First-principles data

Formula, Space group, Case, Theory, Remark, Result
reaction Ni(iPr-amd)2* → Ni(CH3CH(CH3)NC(CH2)NCH(CH3)CH3)(iPr-amd)* + H* on Ni/Si-terminated NiSi(111) precovered with 0.6 iPr-amd per nm², -, "1.54 nm² cell, iPr-amd: N,N'-diisopropylacetamidinate", harmonic transition-state theory on rev-vdW-DF2, "this method missed its lab check on clean surfaces' barriers; may be too fast, as any rise to the separated fragments isn't counted", "log10 of the reactive sticking probability at 300 °C, assuming no blocking by the layer -1.8"
C, "Fd-3m, #227", "Ru on a lattice site, charge +1, spin 1/2, about D2d symmetry, nucleus: C with 4 C at 1.53 to 1.54 Å, 5.05 Å from the atom with the most spin, mean of 4 alike", HSE, -, ¹³C hyperfine tensor eigenvalue with the smallest absolute value 1.58 MHz; ¹³C hyperfine principal value A2 (intermediate in magnitude) 1.67 MHz; largest-magnitude principal component of the carbon-13 HFC tensor 2.86 MHz; part of the ¹³C hyperfine constant a_iso due to core-electron spin polarization -0.27 MHz
amorphous phase of In-Ga-Zn-O with 10:1:1 cation stoichiometry, -, "O atom (bonded to 4 In; 1.64 Å from the defect) at an O vacancy (charge +2; the missing O was bonded to 4 In; nearest metals In at 2.1 Å, In at 2.2 Å, In at 2.5 Å, In at 2.7 Å and In at 3.0 Å)", r²SCAN, "not checked against measurements; a learned potential made the glass; includes a lasting rearrangement of the glass; without the cell's charged background, about 0.2 eV higher per unit of positive charge; with the core hole its sign may differ", "ΔEB(O 1s, initial state) with respect to the pristine-film O average 0.23 eV; O 1s binding energy shift in the initial-state approximation, relative to the same atom without the defect -0.07 eV"
amorphous InZnO_x (In/Zn = 1/1), -, "O atom (of a hydroxyl; neighbours Zn at 2.01 Å (which has 3 O), In at 2.17 Å (5 O); H at 1.001 Å; 1.0 Å from the defect) at an O vacancy holding two H (charge +2; as one H on metal and a hydroxyl; the missing O was bonded to 3 In and 1 Zn; nearest metals Zn at 1.8 Å, In at 2.2 Å, In at 2.3 Å, In at 2.8 Å and In at 3.0 Å)", LAK ΔSCF on r2SCAN geometries, "a learned potential made the glass; without the cell's charged background, about 0.2 eV higher per unit of positive charge", O 1s core-level binding energy shift relative to the O average in the defect-free film 1.55 eV